First-principles data

[r2SCAN meta-GGA] triclinic CsVSSe2(010) surface (No. 2), 19.7 Å film: surface energy γ = 0.29 J/m^2
[AM05] dolomite-type BaB2SnO6: calculated width of the largest electronic gap close to EF = 3.828 eV, calculated electronic gap between occupied and empty levels = 3.828 eV
[HSE06 hybrid DFT] monoclinic Mg2GaAl2 (No. 10) (remark: doubtful: it includes the strain energy of another functional's geometry): formation energy from the elements = -0.02 eV per atom
[DFT-LDA] antifluorite Mg2Ge (Fm-3m), (110) surface, 13.5 Å film: CBM depth below vacuum = 3.67 eV
[r2SCAN meta-GGA] hexagonal NbV2 (No. 194): density of states within about 0.4 eV of the Fermi energy = 1.009 states/eV per atom
[r2SCAN meta-GGA] tetragonal Ru5NiAl6 (No. 123), Fe incorporated on the Ru sublattice (site 3 of 3), 1 in 20: a-axis length = 2.981 Å, unit-cell parameter c = 17.61 Å, average of the 14 shortest interatomic distances from the doping site = 2.755 Å, lattice volume change on a per-atom basis = 0.004 %
[r2SCAN meta-GGA] cubic TaNi2Al (No. 225): mean atomic volume = 13.1 A^3/atom
[HSE06 hybrid DFT] rhombohedral Zr4C3P(11-20) surface (No. 166), 8.4 Å film: density of states within about 0.2 eV of the Fermi energy = 0.235 states/eV per atom
[DFT (PBEsol)] CaPbBi2As2O12 (C2): mean atomic volume = 13.8 A^3/atom
[r2SCAN meta-GGA] Hf5CuZn4 (P4/mmm): formation energy from the elements = -0.20 eV per atom
[HSEsol] In2TiF6 (C2/m), (010) surface, 3.8 Å film: calculated lowest direct band-gap energy E_dir = 3.755 eV
[DD-r2SCANH] rhombohedral Ba2LaTaO6 (No. 148): calculated width of the largest electronic gap close to EF = 5.911 eV, calculated electronic gap between occupied and empty levels = 5.911 eV
[TM] tetragonal Ca2RhAgN (No. 123): density of states within about 0.4 eV of the Fermi energy = 0.391 states/eV per atom
[HSE06 hybrid DFT] tetragonal LaCoGeN(100) surface (No. 129), 3.8 Å film (remark: doubtful: it includes the strain energy of another functional's geometry): surface energy γ = 0.95 J/m^2
[DFT (PBEsol)] orthorhombic Ti3Nb3Ge4 (No. 38): formation energy from the elements = -0.66 eV per atom
[DFT (PBEsol)] KCNS (Pbcm), (010) surface, 13.1 Å film: mean nearest-neighbour (NN) spacing = 1.713 Å, slab thickness between the outermost nuclei = 11.98 Å, shortest interatomic distance d_min = 1.186 Å